{"compound": "bare ruthenium(0001) versus amorphous HfO2, OH coverage 6.7 nm⁻²", "system": "initial uptake of tricarbonyl(trimethylenemethane)ruthenium after the inhibitor acetylacetone (enol) (100 Pa; a full layer wherever it stays), precursor partial pressure 10 Pa", "method": "transition-state theory on r2SCAN+rVV10 (no better than guessing on published processes)", "remark": "this method missed its lab check on sticking probabilities; first steps on ideal surfaces, not a film's selectivity; one patch of a glass that a learned potential made; this approach missed its lab check on selectivity; uptake on Ru(0001) is rough", "decadic logarithm of the uptake rate ratio r(Ru(0001))/r(HfO2) at 150 °C": 19.1, "decadic logarithm of the uptake rate ratio r(Ru(0001))/r(HfO2) at 250 °C": 15.4, "decadic logarithm of the uptake rate ratio r(Ru(0001))/r(HfO2) at 350 °C": 12.9}